Simulation summary

1. wurtzite GaN with 12.5% Sr and 12.5% Ti on the cation sublattice, no applied stress, one quasirandom Ga36Sr6Ti6N48 supercell, lowest-energy route found for polarity inversion of 48 f.u., path unconstrained: r2SCAN+rVV10 (remark: not checked against measurements) activation barrier for ferroelectric switching 80.0 meV per formula unit
2. aqueous cleavage of the Sn-O bond of Sn(OH)3-OGa(OH)2(H2O) (a cluster model of an oxide of In, Ga, Zn or Sn, such as IGZO or ITO) by oxalic acid, 3 added explicit waters, c(etchant) = 1 mol/L, via initial addition of the new group to the metal: ωB97M-V/SMD//B3LYP-D4 (remark: this method missed its lab check; the metal has fewer neighbors than in many solids, so may react far more easily than its film; the metal may hold too few waters; ωB97M-V's barriers on metals are below measured ones; forms with a further bridge, which can be much lower, were left out) Gibbs free energy barrier at 25 °C (largest rise from the reactants or any preceding minimum) 56.0 kJ/mol, log10 of the Eyring rate constant per bond (s⁻¹) at 25 °C and 1 M etchant 3.0
3. IGZO (P2/m), Hf(In)-O(i) pair, Ga and Zn ordered in rows, charge 0, spin 1/2, on the In site with 6 O at a mean 2.19 Å, about Cs symmetry, nucleus: In with 6 O at 2.09 to 2.25 Å, 4.45 Å from the atom with the most spin, mean of 2 alike: HSE06 hybrid DFT (remark: this charge is never the stable one) indium-115 quadrupole coupling constant eQV_zz/h 229 MHz, η_EFG 0.73, atomic spin population (Voronoi partitioning) 0.002 electrons, spin-up minus spin-down p occupation in the atom's PAW sphere 0.001 electrons, integrated d spin density inside the atomic PAW sphere 0.001 electrons
4. amorphous In-Ga-Zn oxide (In:Ga:Zn = 2:1:1), Zn atom (bonded to 5 O; to 4 O without the defect; 2.29 Å from the defect) at interstitial H (charge -1; as a hydroxyl; nearest metals Zn at 2.1 Å, Zn at 2.3 Å, Ga at 2.3 Å, In at 2.7 Å and In at 3.0 Å): r2SCAN meta-GGA (remark: such values missed their lab check; a learned potential made the glass; it may ionize in a larger cell; metals trap two of the electrons, and in HSE06 such forms are almost never as stable as charge +1) ⁶⁷Zn quadrupole coupling constant (C_Q) 17.6 MHz, quadrupolar asymmetry 0.71
5. amorphous In-Ga-Zn-O (In:Ga:Zn = 4:1:1), O vacancy (charge +1; the missing O was bonded to 4 In; nearest metals In at 2.2 Å, In at 2.2 Å, In at 2.3 Å, In at 2.7 Å and In at 3.8 Å): HSE06 on r2SCAN geometries (remark: not checked against measurements; a learned potential made the glass; it may ionize in a larger cell; this form is never the stable one in HSE06) second-moment width √M_2 of the full In, Ga and H ESR hyperfine envelope 202.8 mT, second-moment width √M_2 of the full In, Ga and H ESR hyperfine envelope omitting the nucleus with the largest share of M_2 101.5 mT, spin participation ratio (as a fraction of a cell of about 170 atoms) 0.092
6. amorphous-phase HfSiO4, reaction Hf-O + H2O → Hf-OH + H-O of one molecule with one Hf-O bond, r(Hf–O) = 2.01 Å, θ(Hf–O–Si) = 103°, one bond selected for low E_TS, attacked Hf CN = 6 (O), leaving O CN = 1 (Si) + 1 (Hf): PBE0-D3(BJ) on r2SCAN+rVV10 geometries (remark: the same calculation in r2SCAN+rVV10 missed its lab check on reaction energies; a learned potential made the glass; other bonds change too; the search is unsure in glasses with a metal; the attacked bond doesn't fully break) energy of reaction from the separated gas molecule and glass, negative when energetically favored -1.33 eV
7. ring cleavage of surface-bound cyclo[CCHCH(O)CHCHCH] to give the open-chain species CHCHCHCCHCHO* on Ir(111): harmonic transition-state theory on optB88-vdW//rev-vdW-DF2 (remark: the same calculation in rev-vdW-DF2 missed its lab check on barriers) log₁₀ of the forward rate constant k_f (s⁻¹) at 200 °C 3.6, log₁₀ of the forward rate constant k_f (s⁻¹) at 300 °C 5.3, log₁₀ of the forward rate constant k_f (s⁻¹) at 400 °C 6.6, log10 k_r (s⁻¹) for the reverse reaction at 300 °C 0.1
8. β-Ga2O3 (C2/m), interstitial Ga, charge +2, spin 1/2, about Cs symmetry, nucleus: O with 3 Ga at 1.82 to 1.84 Å, 1.82 Å from the atom with the most spin: HSE06 hybrid DFT (remark: this charge is never the stable one) spin-up minus spin-down p occupation in the atom's PAW sphere 0.037 electrons
9. gas-phase electron-impact dissociative ionization Si3H8 + e⁻ → H⁺ + SiH(SiH3)2 + 2e⁻: ωB97M-V//ωB97X-D3(BJ) (remark: not checked against measurements) thermodynamic threshold energy at 0 K 17.14 eV
10. pristine Rh(111), surface Rh atom (bonded to 9 Rh, and to Cl and Mo of the adsorbate; 0.2 Å above the adsorbate-free surface's top heavy atom; one of 2 alike) beside the adsorbed product of the step MoCl5 → MoCl4* + Cl*, at a coverage of 1.01/nm²: PBEsol ΔSCF on r2SCAN+rVV10 geometries (remark: its lab check passed, but had no case like this; the product may have lower forms) rhodium 3d5/2 electron binding energy below the Fermi level after calibration against a single experimental peak 306.98 eV, Rh 3d5/2 BE shift from the substrate signal -0.24 eV
11. surface reaction CH3C(CH2)NC(CH3)NC(CH3)CH3* → CH3C(CH2)NC(CH3)NC(CH2)CH3* + H* on the Ni-terminated δ-Ni2Si(100) surface (axes b < a < c): rev-vdW-DF2 (remark: this method missed its lab check) energy barrier for the surface reaction from the adsorbed initial state 0.38 eV, E_TS − E(gas-phase reactant) -2.51 eV
12. gas-phase reaction GaMe2(NiPr2) → GaMe2(NHiPr) + propene: ωB97M(2)//PBE0-D3(BJ) (remark: not checked against measurements) reaction enthalpy change, ΔH_rxn (298 K) 64.2 kJ/mol
13. Rh(OH)⁻ formation by electron attachment to gas-phase RhO(OH) with loss of a neutral oxygen atom: CCSD(T)//ωB97X-D3(BJ) (remark: not checked against measurements; some of this molecule's thresholds have a large triples correction; a ground state's spin is unsure) thermodynamic threshold energy at 0 K 3.22 eV
14. Si₂N dangling-bond center near the Si(001)–Si4O5N2 interface after H addition, 4.5 angstroms inside the Si4O5N2 (amorphous) from interface 2: HISS (remark: one site in one model; a lower structure may be missing; not checked against measurements) passivation energy relative to H2 molecules (negative if exothermic) with the Fermi level at Si midgap -2.04 eV
15. wurtzite AlN doped with 16.7% Er on the cation sites, zero external stress, random alloy modelled by one Al40Er8N48 SQS, no domain walls: r2SCAN meta-GGA (remark: not checked against measurements) piezoelectric stress coefficient e33 1.74 C/m2, piezoelectric stress coefficient e31 -0.69 C/m2, piezoelectric stress coefficient e15 -0.34 C/m2, effective piezoelectric stress coefficient e31,f of a clamped film -1.39 C/m2
16. gaseous GeH2Ph, name: dihydrido(phenyl)germanium: B2GP-PLYP-D3(BJ)//ωB97X-D3(BJ) (remark: not checked against measurements) VIE 7.41 eV, IE_ad 6.68 eV, vertical electron affinity EA_v 1.12 eV, electron affinity (adiabatic) 1.69 eV, vertical detachment energy (VDE) of the anion 2.20 eV
17. bare Pt(111) surface, tricarbonyl(trimethylenemethane)ruthenium adsorbed on a full inhibitor layer of bis(dimethylamino)dimethylsilane (bound by SiMe2(NMe2)2 → SiC6H17N2* + ½ H2; 1.2 per nm²), less one molecule per cell,, at a gas pressure of 10 Pa, in a 1.67 nm² simulation cell: transition-state theory on optB88-vdW//r2SCAN+rVV10 (remark: not checked against measurements; with estimated vibrations) log₁₀ of the equilibrium fractional surface coverage of the undissociated molecule at 250 °C, reactions excluded 0.0
18. Be substituting for B in free-standing single-layer h-BN: rev-vdW-DF2 (remark: depends on the cell's size; a lower bound, as the guest's own compounds aren't counted; not checked against measurements) zero-charge defect formation energy, boron-rich growth conditions, bulk hcp Be as reference phase 3.23 eV, zero-charge defect formation energy, nitrogen-rich growth conditions, bulk hcp Be as reference phase 0.68 eV
19. Cu substituting for one Al atom at a depth of 1.1 Å in Al-terminated Al3Ta(110): RPBE on rescaled rev-vdW-DF2 geometries (remark: the same calculation in rev-vdW-DF2 missed its lab check on pure metals) formation energy of substitutional Cu on the Al site (referenced to the elemental solids) 0.71 eV, ΔE_seg (this site minus the equivalent site at 4.0 Å depth) 0.11 eV
20. theta-aluminum oxide, Si(Al)-V(O) pair, most stable geometry for each charge state: HSE06 hybrid DFT (remark: not checked against measurements) V_rel (q = 0) -2.7 Å3
21. NH2-covered Co/Si-terminated CoSi2(110), A = 1.21 nm²: rev-vdW-DF2 Φ(θ = 6.6 nm⁻²) 2.57 eV, mean Bader charge per adsorbate at 6.6 per nm² -0.68 e, Φ(θ = 8.2 nm⁻²) 2.17 eV, mean Bader charge per adsorbate at 8.2 per nm² -0.70 e, Φ(θ = 9.9 nm⁻²) 2.17 eV, mean Bader charge per adsorbate at 9.9 per nm² -0.71 e
22. amorphous In-Ga-Zn-O (In:Ga:Zn = 4:2:3), O atom (bonded to 3 In; 2.86 Å from the defect) at an O vacancy holding one H (charge +1; as H on metal; the missing O was bonded to 3 In; nearest metals In at 2.1 Å, In at 2.2 Å, In at 2.4 Å, In at 3.1 Å and In at 3.2 Å): r2SCAN meta-GGA (remark: such values missed their lab check; a learned potential made the glass) ¹⁷O C_Q 5.59 MHz, quadrupolar asymmetry 0.12
23. reaction Sc(acac)3* → Sc(CH3C(O)CHC(CH2)O)(acac)2* + H* on Al/Sc-terminated Al3Sc(111), acac: acetylacetonate: RPBE//rev-vdW-DF2 (remark: the reactant is unbound in this method, so this means little) energy barrier for the surface reaction from the adsorbed initial state 1.12 eV
24. layered hexagonal (held flat) AlN with La on 8.33% of the cation sites, clamped to the wurtzite phase's (0001) plane at -2% biaxial strain, one quasi-random Al44La4N48 cell: HSE06 on r2SCAN+rVV10 geometries (remark: not checked against measurements) ΔE relative to the wurtzite film 543.3 meV per formula unit
25. α-quartz silica (P3221), Al(Si)-Cu(i) pair, charge +1, spin 1/2, about C1 symmetry, nucleus: Cu with 3 O at 1.86 to 1.99 Å, part of the defect and with the most spin: DD-PBE0 on HSE06 geometries (remark: transition-metal guests' couplings missed their lab check; the orbital term is left out, and may be large) dipolar ⁶³Cu hyperfine coupling A_dip (A∥ = A_iso + 2A_dip) -290 MHz
26. [GeCl(OH)4]⁻(aq), trigonal-bipyramidal geometry, singlet state: B3LYP-D4/C-PCM with no outer waters Ge–Cl bond length 2.622 angstrom, smallest Ge–O bond length to a hydroxido ligand 1.796 angstrom, longest Ge–OH bond length 1.827 angstrom
27. Si(O)H + Br⁻ channel of DEA to gaseous Si(O)HBr: CCSD(T)//ωB97X-D3(BJ) (remark: not checked against measurements) thermodynamic threshold energy at 0 K 0.45 eV
28. gaseous NMe, name: methylnitrogen: r2SCAN-D4//ωB97X-D3(BJ) (remark: not checked against measurements) VIE 11.05 eV, adiabatic ionization energy (rearranged cation) 7.64 eV
29. polar orthorhombic (Pca21) ZrO2 with Al on 6.25% of the cation sites and compensating vacancies on 1.56% of the O sites, stress-free, one quasi-random Zr30Al2O63 cell, single domain, axis 1 the long one and 3 along the polarization as counted from fluorite: GGA-PBEsol (remark: not checked against measurements) stiffness matrix element C11 307 GPa, stiffness matrix element C22 366 GPa, stiffness matrix element C33 374 GPa, stiffness matrix element C23 127 GPa, stiffness matrix element C13 97 GPa, stiffness matrix element C12 124 GPa
30. Zn on Al's site near the interface of amorphous Al2O3 on amorphous InGaZn4O7, 0.9 Å into the amorphous Al2O3 from interface 1, at a site bonded to 4 O: TASK (remark: one site in one model; shallow levels aren't counted) stable charge state q for any E_F in the a-InGaZn4O7 gap -1 e
31. scission of surface-bound CH3N(CH)CH2 into surface-bound CH3NCH and CH2 on Cu(111): RPBE//rev-vdW-DF2 (remark: not checked against measurements) ΔE_rxn (species adsorbed separately) 0.63 eV
32. silicon, Sn(Si)-Zn(Si) pair, charge -1, spin 1/2, about C3v symmetry, nucleus: Si with 4 Si at 2.35 to 2.36 Å, 3.91 Å from the atom with the most spin, mean of 3 alike: r2SCAN on HSE06 geometries (remark: the isotropic part lacks core polarization) isotropic hyperfine interaction with the ²⁹Si nucleus -17.4 MHz, axial component b of the ²⁹Si hyperfine tensor (A∥ = a + 2b) -3.78 MHz